Computed values

According to r2SCAN ΔSCF on r2SCAN+rVV10 geometries, a Zn atom (in HOZn; bonded to O, and to 2 O of the surface) of the adsorbed product of the step O-ZnEt* + OH → O-Zn(OH)* + Et (earlier: ZnEt2 binds at O-H and loses Et as C2H6) on (0001)-oriented wurtzite-phase ZnO, surface-hydroxylated to 5.6 bridging OH groups/nm² (coverage 0.92 per nm²) (remark: its lab check passed, but had no case like this; the slab has an unscreened polarization field; the slab's own field lowers the top's lines by roughly 0.2 eV against the substrate's; its calibration, in a metal, may not carry over; the product may have lower forms) has a Zn 2p3/2 core ionization energy (relative to the vacuum level of the surface with no adsorbate, calibrated using one experimental peak) of 1025.02 eV.
According to HSE06 ΔSCF on r2SCAN+rVV10 geometries, a Zn atom (in CH3O3Zn; bonded to 2 O, and to 2 O of the surface) of the adsorbed product of the step O-ZnMe* + O3 → O-Zn(OOOMe)* (earlier: ZnMe2 binds at O-H and loses Me as CH4) on OH-terminated α-cristobalite SiO2(101) bearing 4.9 single Si–OH groups per square nanometer (coverage 0.61 per nm²) (remark: its lab check passed, but had no case like this; its calibration, in a metal, may not carry over; the product may have lower forms) has a Zn 2p3/2 core ionization energy (relative to the vacuum level of the surface with no adsorbate, calibrated using one experimental peak) of 1028.37 eV.
At the HSE06 ΔSCF on r2SCAN+rVV10 geometries level, a Zn atom (in C2H5Zn; bonded to C, and to 2 O of the surface) of the adsorbed product of the step O-H* + ZnEt2 → O-ZnEt* + C2H6 on surface-hydroxylated bixbyite-structured Y2O3(111) bearing 3.1 bridge-bonded OH per nm² (coverage 0.52 per nm²) (remark: its lab check passed, but had no case like this; its calibration, in a metal, may not carry over; the product may have lower forms) shows a Zn 2p3/2 core ionization energy (relative to the vacuum level of the surface with no adsorbate, calibrated using one experimental peak) of 1025.98 eV.
At the HSE06 ΔSCF on r2SCAN+rVV10 geometries level, a Zn atom (in C2H5Zn; bonded to C, and to P of the surface) of the adsorbed product of the step ZnEt2 → ZnEt* + Et* on clean InP(110) slab (coverage 0.68 per nm²) (remark: its lab check passed, but had no case like this; its calibration, in a metal, may not carry over; the product may have lower forms) shows a Zn 2p3/2 core ionization energy (relative to the vacuum level of the surface with no adsorbate, calibrated using one experimental peak) of 1027.52 eV.
At the HSE06 ΔSCF on r2SCAN+rVV10 geometries level, a Zn atom (in HOZn; bonded to O, and to 2 O of the surface) of the adsorbed product of the step O-ZnEt* + H2O → O-Zn(OH)* + C2H6 (earlier: ZnEt2 binds at O-H and loses Et as C2H6) on hydroxylated rutile SnO2(110) (OH_t 4.7 nm⁻², OH_br 4.7 nm⁻²) (coverage 0.78 per nm²) (remark: its lab check passed, but had no case like this; its calibration, in a metal, may not carry over; the product may have lower forms) shows a Zn 2p3/2 core ionization energy (relative to the vacuum level of the surface with no adsorbate, calibrated using one experimental peak) of 1027.62 eV.